We ran DFT-r2SCAN on Heusler LuPd2In (space group Fm-3m) (r2SCAN structure) and found that its Fermi velocity averaged over the Fermi surface is 8.16 ×10⁵ m/s.

We ran transition-state theory on HSE06-D3(BJ)//r2SCAN+rVV10 on the reaction Mo(cht)(CO)2* + H2 → Mo(cht)(CO)(H2)* + CO on NH₂/NH-terminated amorphous Si₃N₄ (4.3 and 4.3 groups/nm², respectively) following the adsorption step Mo(cht)(CO)₃ → Mo(cht)(CO)₂* + CO (A = 1.16 nm², P = 10 Pa) (remark: not checked against measurements; its edge-sharing tetrahedra may be unusually reactive; one patch of a glass that a learned potential made; the slab has a lower form; with estimated vibrations) and found that its lg(k/s⁻¹) for the reaction starting from the adsorbed state, 250 °C is -7.9.

We ran scalar-relativistic r2SCAN on an isolated neutral Zr–Nb atom pair (lowest-lying state found, unrestricted orbitals) (remark: spin-contaminated, so the true ground state's may differ) and found that its Nα − Nβ at R = 0.35 Å is 1 and its Nα − Nβ at R = 1.8 Å is 1.

We ran DFT-r2SCAN on migration of the Sn_Ir–V_Ir pair in Ir (path: the lowest for long-range travel) and found that its migration barrier is 2.93 eV.

We ran transition-state theory on optB88-vdW//r2SCAN+rVV10 on the reaction [C6H17N2Si]* + MoO2(acac)2 → acac* + [C6H17N2Si]MoO2(acac)* (MoO2(acac)2 = bis(acetylacetonato)dioxomolybdenum) at a full inhibitor layer of bis(dimethylamino)dimethylsilane (bound by SiMe2(NMe2)2 → SiC6H17N2* + ½ H2; 2.0 per nm²) on bare Mo(110) (1.54 nm² cell, gas at 10 Pa) (remark: not checked against measurements; from a constrained structure, not a true saddle; the adsorbed precursor is ionized, so this holds only at about one per cell; with estimated vibrations) and found that its lg(k/s⁻¹) for the reaction starting from the adsorbed state, 250 °C is -27.2.

When an In atom (neighbours O at 2.04, 2.09, 2.18, 2.18 and 2.42 Å; nearest metal Ga at 3.04 Å; 5.27 Å from the defect) at an O vacancy holding one H (charge 0; as H on metal; the missing O was bonded to 2 In, 1 Ga and 1 Zn; nearest metals In at 1.9 Å, Zn at 2.0 Å, Ga at 2.6 Å, In at 2.6 Å and Zn at 3.0 Å) in a-InGaZnO (In:Ga:Zn = 1:3:6) is calculated with DFT-r2SCAN (remark: a learned potential made the glass; this form is never the stable one in HSE06), the s-projected atomic spin population (PAW sphere) is 0.005 electrons, the p-electron spin moment of the atom within its PAW sphere is 0.005 electrons and the d-projected spin population within the atomic PAW sphere is 0.007 electrons.

We ran TASK on H_i at the a-SiO₂/a-InGaZnO₄ interface (model no. 2) (0.4 Å inside a-SiO₂ from interface 2, coordinated by 1 O (q = +1) or 1 Zn (q = -1)) (remark: one site in one model; one charge is only metastable; the H stays a proton, with its electrons on the stack's own atoms; its depth differs with its charge; the same calculation in HSE06 missed its lab check) and found that its trap energy ET − EV for the +1/0 transition, with respect to the a-InGaZnO₄ valence band is 3.68 eV.

When the Mo₃Si(111) surface (space group Pm3̄n) (outer planes as cut: Si/Mo3/Si/Mo3 at depths of 0.0/0.7/1.4/2.1 Å) is calculated with rev-vdW-DF2 (remark: not checked against measurements), the work function is 4.58 eV.

When an In atom (neighbours O at 2.02, 2.08, 2.13, 2.14 and 2.28 Å; nearest metal Zn at 3.03 Å; 2.6 Å from the defect) at an O vacancy (charge +2; the missing O was bonded to 4 In; nearest metals In at 2.3 Å, In at 2.5 Å, In at 2.6 Å, In at 2.7 Å and Zn at 3.2 Å) in amorphous oxide of In and Zn in the atomic ratio 5:1 is calculated with HSE06 ΔSCF on r2SCAN geometries (remark: not checked against measurements; a learned potential made the glass; without the cell's charged background, about 0.2 eV higher per unit of positive charge), the core-electron binding energy shift ΔCEBE of In 3d from the In mean in the defect-free film is -0.06 eV.

We ran RPBE//r2SCAN+rVV10 on the reaction HfCl4 → HfCl3* + Cl* on Rh (111), bare (0.99 nm² periodic slab model) (remark: not checked against measurements; its electronic state is in doubt; r2SCAN+rVV10's magnetism here may be an artefact) and found that its energy of the adsorbed products relative to the separated reactants is -0.17 eV.

When one Ne atom in hybrid organosilica glass (SiCOH) with CH₂ substituted for one in four bridging oxygens (simulation cell Si₃₂C₁₆O₄₈H₃₂) (bottleneck ring of one model cell (9 Si, 3 C, 6 O), center-to-nearest-atom distance 1 Å in the undisturbed glass, minimum contact distance 2.08 Å (Ne···H)) is calculated with PBE0-D3(BJ) on r2SCAN+rVV10 geometries (remark: not checked against measurements; the glass is a bond-switching model), the energy barrier for permeation from the gas phase to the highest saddle point on the most favourable path through the glass is 0.56 eV and the migration barrier from the lowest-energy site to the highest saddle point on the most favorable path through the glass is 0.64 eV.

We ran LAK on r2SCAN geometries on an O atom (neighbours Ga at 1.86 Å (which has 3 O), Ga at 1.88 Å (4 O), Ga at 1.90 Å (5 O); 2.98 Å from the defect) at an O vacancy (charge +1; the missing O was bonded to 4 Ga; nearest metals Ga at 1.8 Å, Ga at 2.2 Å, Ga at 2.2 Å, Ga at 2.3 Å and Ga at 3.4 Å) in Ga₂O₃ (amorphous) (remark: not checked against measurements; a learned potential made the glass; this form is never the stable one in HSE06) and found that its ¹⁷O isotropic hyperfine coupling constant is -40.6 MHz, its ¹⁷O hyperfine coupling Axx (smallest-magnitude principal value) is -29.5 MHz, its principal ¹⁷O HFCC (middle in magnitude) is -29.7 MHz and its largest-magnitude ¹⁷O A-tensor principal component is -62.5 MHz.